Crystal  Space group  Method  Remark  DOS near EF (about ±0.2 eV) [states/eV per atom]
LiO8 (lithium oxide)  C2, #5  DFT-HSE06  doubtful: it relaxed to a cell whose proportions differ from the given one's by over 8%  0.177